{"compound": "Ta2CuGa3", "space_group": "P63/mmc", "system": "interstitial N", "method": "r2SCAN", "binding energy of a single interstitial N atom [eV]": -1.87, "volume change on inserting one N atom [Å3]": 11.3, "change in total magnetization of the cell upon insertion of one N atom [μ_B]": 0.00}
{"compound": "yttrium zirconium nitride Y₅ZrN₆", "space_group": "C2/m", "system": "N interstitial", "method": "r2SCAN", "binding energy of a single interstitial N atom [eV]": -1.37, "volume change on inserting one N atom [Å3]": 10.3, "change in total magnetization of the cell upon insertion of one N atom [μ_B]": 0.00}
{"compound": "nickel boride Ni₂B", "space_group": "I4/mcm", "system": "N in an interstitial position", "method": "r2SCAN", "binding energy of a single interstitial N atom [eV]": -1.85, "volume change on inserting one N atom [Å3]": 10.3, "change in total magnetization of the cell upon insertion of one N atom [μ_B]": 0.00}
{"compound": "Fe₅GeB₂", "space_group": "I4/mcm", "system": "N in an interstitial position", "method": "r2SCAN", "binding energy of a single interstitial N atom [eV]": -2.04, "volume change on inserting one N atom [Å3]": 7.9, "change in total magnetization of the cell upon insertion of one N atom [μ_B]": -0.75}